## K4Mo2O6S2·3H2O (space group C2/c)
DFT (r2SCAN) results
vibrational Helmholtz energy A_vib at 50 K: 120 meV per atom
vibrational Helmholtz energy A_vib at 100 K: 117 meV per atom
vibrational Helmholtz energy A_vib at 200 K: 103 meV per atom
vibrational Helmholtz energy A_vib at 298 K: 82 meV per atom
vibrational Helmholtz energy A_vib at 600 K: -16 meV per atom
vibrational Helmholtz energy A_vib at 1000 K: -194 meV per atom

## CdO6Pt3 (space group Cmmm)
DFT (r2SCAN) results
vibrational Helmholtz energy A_vib at 50 K: 71 meV per atom
vibrational Helmholtz energy A_vib at 100 K: 69 meV per atom
vibrational Helmholtz energy A_vib at 200 K: 61 meV per atom
vibrational Helmholtz energy A_vib at 298 K: 45 meV per atom
vibrational Helmholtz energy A_vib at 600 K: -39 meV per atom
vibrational Helmholtz energy A_vib at 1000 K: -204 meV per atom

## F2Ge2O3 (space group P-1)
DFT (r2SCAN) results
vibrational Helmholtz energy A_vib at 50 K: 75 meV per atom
vibrational Helmholtz energy A_vib at 100 K: 75 meV per atom
vibrational Helmholtz energy A_vib at 200 K: 69 meV per atom
vibrational Helmholtz energy A_vib at 298 K: 56 meV per atom
vibrational Helmholtz energy A_vib at 600 K: -18 meV per atom
vibrational Helmholtz energy A_vib at 1000 K: -170 meV per atom

## BiFe2O6Sc (space group R3)
r²SCAN+U results
vibrational Helmholtz energy A_vib at 50 K: 60 meV per atom
vibrational Helmholtz energy A_vib at 100 K: 58 meV per atom
vibrational Helmholtz energy A_vib at 200 K: 49 meV per atom
vibrational Helmholtz energy A_vib at 298 K: 32 meV per atom
vibrational Helmholtz energy A_vib at 600 K: -59 meV per atom
vibrational Helmholtz energy A_vib at 1000 K: -235 meV per atom

## Sn3Sr5 (space group I4/mcm)
DFT (r2SCAN) results
vibrational Helmholtz energy A_vib at 50 K: 15 meV per atom
vibrational Helmholtz energy A_vib at 100 K: 7 meV per atom
vibrational Helmholtz energy A_vib at 200 K: -24 meV per atom
vibrational Helmholtz energy A_vib at 298 K: -68 meV per atom
vibrational Helmholtz energy A_vib at 600 K: -246 meV per atom
vibrational Helmholtz energy A_vib at 1000 K: -543 meV per atom

## BrCl5Cs2Mo (space group I4mm)
r²SCAN+U+rVV10 results
vibrational Helmholtz energy A_vib at 50 K: 24 meV per atom
vibrational Helmholtz energy A_vib at 100 K: 17 meV per atom
vibrational Helmholtz energy A_vib at 200 K: -9 meV per atom
vibrational Helmholtz energy A_vib at 298 K: -47 meV per atom
vibrational Helmholtz energy A_vib at 600 K: -206 meV per atom
vibrational Helmholtz energy A_vib at 1000 K: -477 meV per atom

## LuNb6Cl18 (space group R-3)
r²SCAN+rVV10 results
vibrational Helmholtz energy A_vib at 50 K: 37 meV per atom
vibrational Helmholtz energy A_vib at 100 K: 34 meV per atom
vibrational Helmholtz energy A_vib at 200 K: 18 meV per atom
vibrational Helmholtz energy A_vib at 298 K: -9 meV per atom
vibrational Helmholtz energy A_vib at 600 K: -132 meV per atom
vibrational Helmholtz energy A_vib at 1000 K: -354 meV per atom

## BeCd4Te5 (space group I-4)
r²SCAN+rVV10 results
vibrational Helmholtz energy A_vib at 50 K: 23 meV per atom
vibrational Helmholtz energy A_vib at 100 K: 16 meV per atom
vibrational Helmholtz energy A_vib at 200 K: -13 meV per atom
vibrational Helmholtz energy A_vib at 298 K: -52 meV per atom
vibrational Helmholtz energy A_vib at 600 K: -217 meV per atom
vibrational Helmholtz energy A_vib at 1000 K: -495 meV per atom

## MgO13Te6 (space group R-3)
DFT (r2SCAN) results
vibrational Helmholtz energy A_vib at 50 K: 61 meV per atom
vibrational Helmholtz energy A_vib at 100 K: 59 meV per atom
vibrational Helmholtz energy A_vib at 200 K: 48 meV per atom
vibrational Helmholtz energy A_vib at 298 K: 28 meV per atom
vibrational Helmholtz energy A_vib at 600 K: -68 meV per atom
vibrational Helmholtz energy A_vib at 1000 K: -251 meV per atom

## tetragonal S2Si
DFT (r2SCAN) results
vibrational Helmholtz energy A_vib at 50 K: 57 meV per atom
vibrational Helmholtz energy A_vib at 100 K: 54 meV per atom
vibrational Helmholtz energy A_vib at 200 K: 43 meV per atom
vibrational Helmholtz energy A_vib at 298 K: 23 meV per atom
vibrational Helmholtz energy A_vib at 600 K: -75 meV per atom
vibrational Helmholtz energy A_vib at 1000 K: -262 meV per atom

## CCsEr6I12 (space group R-3)
r²SCAN+rVV10 results
vibrational Helmholtz energy A_vib at 50 K: 16 meV per atom
vibrational Helmholtz energy A_vib at 100 K: 7 meV per atom
vibrational Helmholtz energy A_vib at 200 K: -26 meV per atom
vibrational Helmholtz energy A_vib at 298 K: -70 meV per atom
vibrational Helmholtz energy A_vib at 600 K: -251 meV per atom
vibrational Helmholtz energy A_vib at 1000 K: -551 meV per atom

## Nb2O6Ra (space group P2_1/c)
DFT (r2SCAN) results
vibrational Helmholtz energy A_vib at 50 K: 64 meV per atom
vibrational Helmholtz energy A_vib at 100 K: 61 meV per atom
vibrational Helmholtz energy A_vib at 200 K: 50 meV per atom
vibrational Helmholtz energy A_vib at 298 K: 31 meV per atom
vibrational Helmholtz energy A_vib at 600 K: -63 meV per atom
vibrational Helmholtz energy A_vib at 1000 K: -244 meV per atom

## CoO4Zn2 (space group P4_122)
r²SCAN+U results
vibrational Helmholtz energy A_vib at 50 K: 68 meV per atom
vibrational Helmholtz energy A_vib at 100 K: 67 meV per atom
vibrational Helmholtz energy A_vib at 200 K: 59 meV per atom
vibrational Helmholtz energy A_vib at 298 K: 45 meV per atom
vibrational Helmholtz energy A_vib at 600 K: -37 meV per atom
vibrational Helmholtz energy A_vib at 1000 K: -200 meV per atom

## K2O6Se2Zn (space group R-3m)
DFT (r2SCAN) results
vibrational Helmholtz energy A_vib at 50 K: 56 meV per atom
vibrational Helmholtz energy A_vib at 100 K: 54 meV per atom
vibrational Helmholtz energy A_vib at 200 K: 39 meV per atom
vibrational Helmholtz energy A_vib at 298 K: 17 meV per atom
vibrational Helmholtz energy A_vib at 600 K: -91 meV per atom
vibrational Helmholtz energy A_vib at 1000 K: -289 meV per atom

## F7SbZn (space group Imma)
DFT (r2SCAN) results
vibrational Helmholtz energy A_vib at 50 K: 53 meV per atom
vibrational Helmholtz energy A_vib at 100 K: 50 meV per atom
vibrational Helmholtz energy A_vib at 200 K: 34 meV per atom
vibrational Helmholtz energy A_vib at 298 K: 11 meV per atom
vibrational Helmholtz energy A_vib at 600 K: -100 meV per atom
vibrational Helmholtz energy A_vib at 1000 K: -304 meV per atom

## pyrochlore-type In2O7Pd2
DFT (r2SCAN) results
vibrational Helmholtz energy A_vib at 50 K: 71 meV per atom
vibrational Helmholtz energy A_vib at 100 K: 70 meV per atom
vibrational Helmholtz energy A_vib at 200 K: 62 meV per atom
vibrational Helmholtz energy A_vib at 298 K: 48 meV per atom
vibrational Helmholtz energy A_vib at 600 K: -32 meV per atom
vibrational Helmholtz energy A_vib at 1000 K: -193 meV per atom